First-principles data

- VO(PO4) (vanadyl phosphate) (P4/n, tetragonal): the RPA on parting layers (on PBEsol's orbitals, with r²SCAN's spacing and relaxation) RPA interlayer binding energy 20.6 meV Å⁻²
- Fe6AlSn (P4/mmm, tetragonal), (001) slab: r²SCAN γ_surf 1.55 J/m²
- ErAsSe (Pnma, orthorhombic): r²SCAN+rVV10 crystal density 8.30 g cm⁻³, formation energy ΔEcp relative to the most competing phases -62 meV/atom, density of states at the Fermi level 0.01 per eV per atom
- Dy3HfN4 (Cmmm, orthorhombic), neutral missing N atom: r²SCAN (remark: 4f moments left out) M_tot(with vacancy) − M_tot(pristine) 0.00 μB
- Y15WAu16 (Fm-3m, cubic), (311) slab: r²SCAN γ_surf 1.20 J/m²
- ordered Sb2Se1.5S1.5 (Pmc2_1, orthorhombic), substitutional Pd impurity at the Sb site: the study of a defect (r²SCAN+rVV10, along one configuration coordinate) full width at half maximum of the defect emission at 300 K 0.33 eV, Huang-Rhys factor of the defect 25.4
- Nd5AlTe4 (I4/m): r²SCAN+rVV10 (remark: 4f moments left out) net spin moment 0.00 μ_B/atom
- Ag2ZnSiS4 (I-42m): r²SCAN B0 69 GPa
- YSb3Te6 (P2_1/m, monoclinic), neutral missing Sb atom, antimony chemical potential at its upper limit: r²SCAN defect formation energy 0.64 eV
- CuIn3As2Se2 (P-4m2, tetragonal): r²SCAN+rVV10 crystal density 5.68 g cm⁻³, formation energy ΔEcp relative to the most competing phases 8 meV/atom, cohesive energy per atom 3.39 eV per atom, density of states at the Fermi level 0.00 per eV per atom
- LaGaOSe2 (Pca2_1, orthorhombic): r²SCAN+rVV10 B0 59 GPa
- TiSnS3 (Pnma, orthorhombic), (001) slab: r²SCAN+rVV10 γ_surf 0.27 J/m²
- NiSnS (P2_13, cubic): r²SCAN+rVV10 B0 112 GPa
- NbSn (Cmcm, orthorhombic): r²SCAN volume 20.3 Å3/atom
- Mg2Cd3Se5 (I-4m2): G0W0 with spin-orbit coupling calculated band gap 2.58 eV
- Lu6Al2C (Fm-3m), (111) surface: r²SCAN+rVV10 workfunction 3.90 eV